First-principles data

LiPd2Sn2 in P-3m1
functional: r2SCAN
lightness (L*): 78
CIELAB a*: 0.00
b* value: -5
CIELAB chroma C*: 5